Computed values

| Crystal | Symmetry | Case | Method | Remark | Result |
|---|---|---|---|---|---|
| amorphous InGaZnO4 (cooled at 270 K/ps) | - | Zn atom (bonded to 4 O at 1.93 to 2.10 Å), defect-free, quenched sample 4 | LAK on r2SCAN geometries | such values missed their lab check; a learned potential made the glass | ⁶⁷Zn quadrupolar coupling constant C_Q 26.4 MHz |
| the reaction TiCpCl3* → TiCpCl2* + Cl* on Si-terminated C49-TiSi2(021) (axes a < c < b) | - | - | harmonic transition-state theory on r2SCAN+rVV10//rev-vdW-DF2 | the same calculation in rev-vdW-DF2 missed its lab check on barriers; the surface itself rearranges; DFT didn't follow the whole path | log10(k_rev/s⁻¹) at 300 °C, per site at unit coverages -3.9 |
| intermetallic PdAl | P2_13 | palladium antisite on the aluminum site | PBEsol + dilute-defect thermodynamics with r2SCAN vibrations | not checked against measurements | log10 of the equilibrium defect site fraction (per lattice site) at 400 °C, on-stoichiometry -11.0; log10 of the equilibrium defect site fraction (per lattice site) at 400 °C, 0.2 at.% Al excess -19.4; log10 of the equilibrium defect site fraction (per lattice site) at 400 °C, 0.2 at.% Pd excess -2.7 |
| Br adatom on a bare RuAl(110) slab | - | coverage 1.00 per nm² | r2SCAN+rVV10 | - | net Bader charge of the adsorbate -0.44 e; work function change upon adsorption 0.07 eV; magnitude of the net Hirshfeld spin moment on the adsorbate 0.00 μ_B |
| amorphous Si3N4 with 4.3 NH2 and 4.3 NH per nm² | - | etch step (*N)3SiF + HF(g) + H2O(g) → (*N)2SiF2 + *NH + H2O(g) (HF breaking the Si-N back bond, with H2O as the proton's relay), at a site where one Si atom starts bonded to F at 1.59, N at 1.73, N at 1.76, N at 1.78 Å, 1.16 nm² cell | r2SCAN+rVV10 | one patch of a glass that a learned potential made; one site of one small amorphous model; the surface is metastable, as it has a lower form | Si-F separation at the saddle point (bond formed in the reaction) 2.29 Å; O-H separation at the saddle point (bond formed in the reaction) 1.02 Å; N-H separation at the saddle point (bond formed in the reaction) 1.05 Å; interatomic F-H distance in the activated complex (bond cleaved by the reaction) 1.49 Å; interatomic O-H distance in the activated complex (bond cleaved by the reaction) 1.71 Å; interatomic Si-N distance in the activated complex (bond cleaved by the reaction) 1.87 Å |
| bare Mo(110) slab | - | MoO2Cl2 adsorbed on a full inhibitor layer of HCOOH (bound by HCOOH → CHO2* + ½ H2; 7.2 per nm²), 1.54 nm² cell | transition-state theory on rev-vdW-DF2//r2SCAN+rVV10 | not checked against measurements; the adsorbed precursor is ionized, so this holds only at about one per cell; with estimated vibrations | Arrhenius activation energy of molecular desorption at 400 °C 0.49 eV; log10 of the rate constant for non-dissociative desorption in s⁻¹ at 250 °C 11.6; log10 of the rate constant for non-dissociative desorption in s⁻¹ at 400 °C 12.7 |
| amorphous Ga2O3 | - | Ga atom (bonded to 6 O; 3.57 Å from the defect) at interstitial H (charge -1; as a hydroxyl; nearest metals Ga at 2.5 Å, Ga at 2.5 Å, Ga at 2.6 Å, Ga at 2.7 Å and Ga at 2.7 Å) | HSE06 on r2SCAN geometries | such values missed their lab check; a learned potential made the glass; metals trap two of the electrons, and in HSE06 such forms are almost never as stable as charge +1; includes a lasting rearrangement of the glass | quadrupole interaction constant C_Q of the ⁷¹Ga nucleus -7.5 MHz |
| bond-breaking step that turns adsorbed CH3N(CH)CH2CH2N(CH3)CH3 into adsorbed CH3N(CH)CH2CH2N(CH2)CH3 plus hydrogen adatom on Al/Co-terminated CoAl(110) | - | - | rev-vdW-DF2 | this method missed its lab check | forward activation barrier from the adsorbed reactant 0.91 eV |
| a-SiO2 with Si-CH3 species at an areal density of 4.1 nm⁻² | - | etch step (*O)3Si(CH3) + HF(g) + HF(g) → (*O)3SiF + CH4(g) + HF(g) (HF replacing CH3, with a second HF as the proton's relay), at the Si that starts bonded to O at 1.62, O at 1.64, O at 1.67 and C at 1.85 Å, whose 1.85 Å bond breaks, 1.45 nm² cell | transition-state theory on rev-vdW-DF2//r2SCAN+rVV10 | r2SCAN+rVV10 missed its lab check on barriers; may include the release of crowding strain; one patch of a glass that a learned potential made; one site of one small amorphous model | log₁₀ of the surface reaction rate constant k (s⁻¹) from the adsorbed state at 25 °C -24.1; log₁₀ of the surface reaction rate constant k (s⁻¹) from the adsorbed state at 250 °C -9.0; log₁₀ of the surface reaction rate constant k (s⁻¹) from the adsorbed state at 600 °C -1.0 |
| gaseous GaBr3 | - | name: gallium tribromide | ωB97M-V//ωB97X-D3(BJ) | not checked against measurements | AIE 10.38 eV; vertical electron affinity EA_v 0.72 eV; adiabatic electron affinity EA_ad 2.04 eV; anion VDE 3.21 eV |
| gaseous NbF5 | - | 10 Pa in 100 Pa of N2 | PBE0-D3(BJ) | not checked against measurements | log10 of the thermodynamic equilibrium fraction of formula units found as monomers at T = 100 °C 0.0; log10 of the thermodynamic equilibrium fraction of formula units found as monomers at T = 200 °C 0.0; log10 of the thermodynamic equilibrium fraction of formula units found as monomers at T = 300 °C 0.0; log10 of the thermodynamic equilibrium fraction of formula units found as monomers at T = 400 °C 0.0 |
| (0001) LaF3 surface | - | reaction La* + 3 F* + 2 Hhfac(g) → La vacancy + LaF(hfac)2(g) + 2 HF(g) at a top La atom (originally bonded to 9 F), 1.33 nm² cell | r2SCAN+rVV10 | this method missed its lab check on which materials etch | net reaction energy per atom removed 5.39 eV |
| the asymmetric 103° grain boundary (2 -1 2)/(1 3 -4) in MnP-type RhSi | - | - | PBEsol + Landauer transport | the same calculation in r2SCAN missed its lab check on pure metals' clean boundaries; may not be converged | specific resistance 5.32 fΩ m²; R̄ (incident from (2 -1 2) grain) 57.9 %; R̄ (incident from (1 3 -4) grain) 67.9 %; Landauer conductance per unit area 0.1182 ×10¹⁵ S/m² |
| reaction cyclo[C(CH2CH3)CH2CH2CHCH]* → EtCpH* + H* on Si-terminated CoSi2(111) | - | EtCpH: 1-ethylcyclopentadiene | harmonic transition-state theory on rev-vdW-DF2 | this method missed its lab check on barriers | log10 of the forward rate coefficient in s⁻¹ at 200 °C 5.4; log10 of the forward rate coefficient in s⁻¹ at 300 °C 6.8; log10 of the forward rate coefficient in s⁻¹ at 400 °C 7.7; log10(k_rev/s⁻¹) at 300 °C, per site at unit coverages 8.2 |
| gas-phase reaction Y(NiPr2)3 → YH(NiPr2)2 + iPrN=CMe2 | - | - | transition-state theory on PBE0-D3(BJ) | not checked against measurements; the saddle lies below the separated products | log10 of the HPL rate constant k∞ in s⁻¹ at 200 °C 1.1; log10 of the HPL rate constant k∞ in s⁻¹ at 300 °C 4.0; log10 of the HPL rate constant k∞ in s⁻¹ at 400 °C 5.4 |
| clean p(2×2)-reconstructed Si(100) surface with asymmetric (buckled) dimers after uptake of 3.4 HF/nm² | - | 1.18 nm² cell | r2SCAN+rVV10 | - | mean atoms-in-molecules (AIM) charge by Bader partitioning for added H with Si coordination number 1 -0.65 e; average H–Si distance for added H with 1 bonded Si neighbours 1.490 Å |
| an O vacancy in a stack of amorphous HfO2 between Ru(0001) electrodes | - | 3.3 Å from the electrode's outer plane at interface 1, in the amorphous HfO2, at a site bonded to 3 Hf, 10.5×10¹³ per cm² | PBEsol | one site in one model; not checked against measurements | defect formation energy, E_F set by the metal electrode, μ from the total energy of the O2 molecule 5.25 eV; ΔE(O at this site → O interstitial inside the metal electrode), negative if downhill 6.04 eV; segregation energy of this site's O to the nearer interface (negative = segregation favored) 1.63 eV |
| amorphous Ta2O5 with 4.7 OH per nm² | - | reaction O-H* + MoO2Cl2 → O-MoO2Cl* + HCl, 1.27 nm² cell, gas at 10 Pa | transition-state theory on optB88-vdW//r2SCAN+rVV10 | r2SCAN+rVV10 missed its lab check on sticking probabilities; a higher saddle may lie on the way; a lower path may exist; a proton moves first, over the path's highest saddle; includes a surface proton's move; one patch of a glass that a learned potential made; other bonds change too; the slab has a lower form; with estimated vibrations | E_a(from adsorbed state, 250 °C) in the Arrhenius rate law 0.33 eV; log10[k(250 °C)/s⁻¹] for the adsorbed precursor state reacting 9.6 |
| In3AlAs4 | P-43m | Cl on As's site, an ordered alloy | HSE06 | spin-orbit coupling matters here, and is left out | (2+/0) defect level above the top of the valence band 0.96 eV; (2+/0) defect level below the bottom of the conduction band 0.08 eV |
| Si3Ge in the P-4m2 structure with 12.5% Ga occupancy of the Ge sublattice (1.5×10²¹ cm⁻³) | - | ordered alloy, periodic array of neutral dopants, at the undoped r2SCAN lattice, no spin-orbit coupling | TASK on r2SCAN geometries | not checked against measurements | number of free holes per dopant atom 1 |
| the aqueous cleavage of the Ge-H bond of GeH(GeH3)2-H (a cluster model of germanium) by F⁻ | - | no further explicit waters, etchant at 1 mol/L, direct path with no adduct | ωB97M-V/C-PCM//B3LYP-D4 | this method missed its lab check; rough, as its top isn't a saddle; with so few waters the separated reactants lie too high, so the etchant seems too reactive; ωB97M-V's barriers for Ge and SiGe are far above those from measured etch rates | overall free-energy barrier ΔG‡ (25 °C, largest climb from the reactants or any earlier minimum) 114.3 kJ/mol; log10 of the pseudo-first-order Eyring rate constant per bond in s⁻¹ at 25 °C and 1 mol/L etchant -7.2 |
| vacancy on the Al sublattice at the Al-terminated (101) facet of D0_22-ordered Al3V | - | ideal cut, lowest-energy termination | PBEsol | not checked against measurements; a lower form of the defect may exist; this ideal face wouldn't be stable in equilibrium | effective formation energy for the stoichiometric composition of the bulk at 300 °C, relative to that bulk 0.37 eV |
| cyclo[CH2CH2CH2CHCH] adsorbed on Al-terminated Al3Ti(110) | - | - | RPBE//rev-vdW-DF2 | the same calculation in rev-vdW-DF2 missed its lab check | adsorption energy, with more negative values meaning stronger binding 0.14 eV; formation energy w.r.t. CH4(g) + H2(g) 5.51 eV |
| GaAs (gallium arsenide) | - | cobalt in an interstitial position, in the growth that favours it most, with chemical potentials relative to the elements of 0 eV for Co | r2SCAN with HSE06 band edges | a lower state may be missing; not checked against measurements | defect formation energy ΔH_D,q (q = +1, E_F = E_V) 1.22 eV; defect formation energy ΔH_D,q (q = -1, E_F = E_V) 4.20 eV; defect formation energy at mid-gap 1.90 eV |
| (2×1)-reconstructed Ge(100) surface with each dimer capped by one OH and one H and all OH on the same side of the row | - | band of the O-H stretch of OH bonded to Ge (2 modes per cell) at the reacting site after the step O-H* + MoO2Cl2 → O-MoO2Cl* + HCl, 1.3 nm² cell | rev-vdW-DF2 | the product may have lower forms | mean length of the bonds involved in the stretch 0.975 Å |
| Cu at the coincidence interface of Ru(0001) with Si-terminated 3C-SiC(111) | - | one solute atom per 0.76 nm², matched at 4:3 surface cells, rotated by 30°, SiC strained by 1.4% and 1.4% | PBEsol | not checked against measurements; an idealized interface, with no sites tried inside the SiC | minimum segregation energy over all sites, relative to a substitutional site in bulk Ru (negative if bound) -0.78 eV |
| single gas-phase pair of neutral V and La atoms | - | lowest electronic state found, relative to the separate atoms | scalar-relativistic CCSD(T) | not checked against measurements | interaction energy at a separation of 1.5 Å 15.03 eV; interaction energy at a separation of 1.6 Å 8.450 eV; interaction energy at a separation of 2 Å -0.722 eV; interaction energy at a separation of 2.2 Å -1.444 eV |
| Ba2Bi3 | Immm | r2SCAN structure, axes a < b < c | LAK | without dispersion, so weakly bound layers or chains may lie too far apart | (ρ₀λ)_a, constant mean free path 36.3 ×10⁻¹⁶ Ω m²; resistivity–mean free path product for transport along b, constant-λ approximation 12.6 ×10⁻¹⁶ Ω m²; resistivity–mean free path product for transport along c, constant-λ approximation 176 ×10⁻¹⁶ Ω m²; resistivity times electron mean free path (same λ for all states, from the directional mean of the conductivity) 26.6 ×10⁻¹⁶ Ω m² |
| amorphous In2O3 | - | In atom (bonded to 5 O at 2.06 to 2.29 Å), defect-free, quenched sample 1 | r2SCAN with semicore states | such values missed their lab check, which had only other elements; a learned potential made the glass | C_Q (e²qQ/h) of ¹¹⁵In 413 MHz |
| freestanding ZrO2 membrane with (100) faces and 6 cation layers, derived from the polar oIII polymorph (Pca2_1) | - | polar axis c, 1×2 cell, bare, doped with 1 Si for Zr per 51 Å² cell, dopants in the outermost cation layer | r2SCAN on r2SCAN+rVV10 geometries | not checked against measurements | Si solution energy E_sol (α-cristobalite as source, monoclinic ZrO2 as by-product) 0.004 eV per Si; ΔE_vac(doped) − ΔE_vac(undoped) with ΔE_vac taken as dopant-side face minus far face 0.88 eV |
| bare Ru(0001) | - | reaction HfCp(NMe2)3 → C11H22HfN3* + H* (by C-H scission; HfCp(NMe2)3 = (cyclopentadienyl)tris(dimethylamido)hafnium) at a full inhibitor layer of hexanethiol (bound by HexSH → C6H13S* + ½ H2; 5.7 per nm²), 1.57 nm² cell, gas at 10 Pa | transition-state theory on rev-vdW-DF2//r2SCAN+rVV10 | not checked against measurements; from a constrained structure, not a true saddle; the inhibitors move aside, over an unknown barrier; with estimated vibrations | E_a(from adsorbed state, 250 °C) in the Arrhenius rate law 7.95 eV; log10[k(250 °C)/s⁻¹] for the adsorbed precursor state reacting -68.2; log10 of the reaction probability per surface collision at 250 °C -84.5 |
| Ni3Si (nickel silicide) | Pm-3m | hydrogen trapped by the nickel vacancy, H next to 5 Ni, including the vacancy's formation, H taken from H2 gas, removed Ni referred to the pure element | r2SCAN+rVV10 on rescaled r2SCAN geometries | not checked against measurements | energy of solution ΔE_sol (ZPE not included) 1.05 eV; solution energy with zero-point vibrational energy (ZPVE) evaluated at the r2SCAN level 1.09 eV |